First-principles data

Task: estimate the optB86b-vdW result for a lead dopant on an indium site (Pb(In)) in ordered In₀.₅Ga₀.₅Se [P3̄m1] (12.5% Pb doping, -1.2% biaxial strain in the (0001) plane) (remark: doubtful: the moment doesn't fit the electron count, so bands are partly filled on this k-mesh).
Answer: calculated HOMO-LUMO gap 0.000 eV

Task: estimate the AM05 result for ordered InSb₀.₇₅As₀.₂₅ [P4̄3m].
Answer: calculated HOMO-LUMO gap 0.000 eV

Task: estimate the PBE0@PBE result for a carbon dopant on a nitrogen site (C(N)) (site 1 of 2) in β-silicon nitride [P6₃/m] (3.12% C substitution).
Answer: calculated HOMO-LUMO gap 3.103 eV, total spin magnetic moment of the cell 1 Bohr magnetons and highest spin magnetic moment among all atomic sites 0.224 Bohr magnetons

Q: What does DFT-LDA give for a neutral iron vacancy defect (v(Fe)) in loellingite iron diarsenide (calculated in a cell of 24 atoms)?
A: The calculated HOMO-LUMO gap is 0.039 eV.

Q: What does GGA-PBEsol give for an aluminum dopant on a silicon site (Al(Si)) (site 3 of 8) in ordered Si₀.₅Ge₀.₅ [P3m1] (1-in-24 replacement)?
A: The calculated HOMO-LUMO gap is 0.000 eV.

Task: estimate the GGA-PBEsol result for ordered Ge₀.₈₇₅Si₀.₁₂₅ [Pmm2] (biaxially strained by +3% in the (100) plane ({110} in cubic notation)).
Answer: calculated HOMO-LUMO gap 0.000 eV

Q: What does GGA-PBE give for cadmium stannate [Fd3̄m]?
A: The calculated HOMO-LUMO gap is 0.217 eV.

Task: estimate the GGA-PBEsol result for Ge substituting for As in zinc-blende InAs [F-43m] (25% Ge).
Answer: calculated HOMO-LUMO gap 0.000 eV

Q: What does AM05 give for a neutral germanium vacancy defect (v(Ge)) (site 1 of 3) in ordered Ge₀.₂₅Si₀.₇₅ [P3m1] (calculated in a cell of 48 atoms)?
A: The calculated HOMO-LUMO gap is 0.000 eV.

Task: estimate the GGA-PBE result for Sn substituting for Sb in Ca4Sb2Se [P-6m2] (25% Sn).
Answer: calculated HOMO-LUMO gap 0.000 eV

Q: What does GGA-PBEsol give for Ti substituting for Sn in HfSnPtSe6 [P3m1] (1 in 4)?
A: The calculated HOMO-LUMO gap is 0.000 eV.

Q: What does GGA-PBEsol give for a tellurium dopant on an antimony site (Te(Sb)) in In₃P₂Sb [P3m1] (biaxially strained by +2% in the (0001) plane ({111} in cubic notation), substituted fraction 1/4)?
A: The calculated HOMO-LUMO gap is 0.000 eV.

Q: What does GGA-PBEsol give for a tin dopant on an aluminum site (Sn(Al)) (site 1 of 5) in Ga₂Al₅As₅Sb₂ [Cm] (1-in-15 replacement)?
A: The calculated HOMO-LUMO gap is 0.000 eV.

Q: What does GGA-PBEsol give for a neutral Te vacancy (site 1 of 2) in Pb5SeTe4 [I4/mmm] (30-atom cell)?
A: The calculated HOMO-LUMO gap is 0.000 eV.

Task: estimate the GGA-PBE result for a sulfur dopant on an arsenic site (S(As)) in platinum diarsenide [Pa3̄] (1-in-16 replacement).
Answer: calculated HOMO-LUMO gap 0.000 eV

Task: estimate the revTPSS result for ordered In₀.₅Ga₀.₅P₀.₅Sb₀.₅ [R3m] (-0.75% biaxial strain in the (0001) plane, indexed on the ordered cell).
Answer: calculated HOMO-LUMO gap 0.150 eV